Within DFT-HSE06, missing oxygen atom in amorphous In-Ga-Zn oxide with In, Ga and Zn in the atomic ratio 1:3:2 (site-averaged) (remark: a learned potential made the glass; probably too shallow; leaves out levels buried in the valence band, so may be too shallow) is found to have a filled Kohn-Sham defect level relative to the conduction band minimum (charge 0) of -1.86 eV.
Cl interstitial defect in a low-density amorphous InGaZnO4 network (5.24 g cm⁻³) (EF = E_CBM, μ = ½E(Cl2)) was studied in DD-PBE0 (remark: a learned potential made the glass; not checked against measurements), where its standard deviation over sites of the formation energy (charge -1) equals 0.28 eV.
An O atom (bonded to 1 Ga and 3 Zn at 1.90 to 2.22 Å) in gallium zinc oxide (amorphous, 1 Ga per 1 Zn) (quenched structure 1, no defects) was studied in LAK on r2SCAN geometries (remark: such values missed their lab check; a learned potential made the glass), where its quadrupole coupling C_Q of ¹⁷O equals -3.29 MHz.
t-Hf0.5Zr0.5O2:Ca (P42/nmc) with 3.12% Ca on the cation sublattice and 1.56% charge-compensating V_O on the O sublattice (in-plane cell vectors of the polar phase's (111) plane scaled by +2% biaxial strain, own orientation of lowest energy, one special quasi-random Zr16Hf15CaO63 cell) was studied in r2SCAN+rVV10 (remark: the tetragonal cell is distorted, and is tetragonal only on average), where its mean Born effective charge of Ca equals 2.53 e, its mean Born effective charge of Hf equals 5.21 e, its mean Born effective charge of Zr equals 5.33 e and its mean Born effective charge of O equals -2.64 e.
An O atom (bonded to 1 In, 1 Ga and 1 Zn; 3.54 Å from the defect) at interstitial H (charge +1; as a hydroxyl; nearest metals Zn at 2.4 Å, Ga at 2.5 Å, In at 2.6 Å, In at 2.7 Å and In at 2.7 Å) in amorphous 2:1:1 indium-gallium-zinc oxide was studied in HSE06 on r2SCAN geometries (remark: such values missed their lab check; a learned potential made the glass), where its quadrupole coupling C_Q of ¹⁷O equals 6.58 MHz.
Within transition-state theory on optB88-vdW//r2SCAN+rVV10, bis(acetylacetonato)dioxomolybdenum adsorbed on a full inhibitor layer of acetic acid (bound by AcOH → C2H3O* + O* + ½ H2; 3.9 per nm²), less one molecule per cell, on pristine Mo(110) (1.54 nm² periodic slab model) (remark: not checked against measurements; with estimated vibrations) is found to have a Arrhenius activation energy of molecular desorption (250 °C) of 3.31 eV, a log10 of the rate constant of molecular desorption in s⁻¹ (150 °C) of -17.3, a log10 of the rate constant of molecular desorption in s⁻¹ (250 °C) of -9.7 and a log10 of the rate constant of molecular desorption in s⁻¹ (350 °C) of -4.6.
Within HSE06-D3(BJ)//r2SCAN+rVV10 with a ωB97M-V cluster correction, the etch step (*Si)3Si• + SF4(g) → (*Si)3SiF + SF3(g) (the dangling bond taking F from SF4) on (111) surface of silicon with every outermost atom terminated by a single hydrogen atom (lateral cell size: 1.15 nm²) (remark: r2SCAN+rVV10 missed its lab check on barriers; its electronic state is in doubt; semilocal DFT tends to lower or remove radicals' barriers) is found to have a reverse barrier (from the adsorbed products) of 2.13 eV.
The reaction [C2H3O2]* + RuCp2 → C5H5* + [C2H3O2]Ru(C5H5) (RuCp2 = bis(cyclopentadienyl)ruthenium) at a full inhibitor layer of acetic acid (bound by AcOH + OH* → C2H3O2* + H2O; 3.4 per nm²), less one molecule per cell, on amorphous SiO2 with 4.1 OH per nm² (1.45 nm² cell) was studied in HSE06-D3(BJ)//r2SCAN+rVV10 (remark: not checked against measurements; one patch of a glass that a learned potential made; the slab has a lower form), where its reaction energy (from the separated reactants to the adsorbed products) equals 1.55 eV and its reaction energy (from the separated reactants to the separated products) equals 2.91 eV.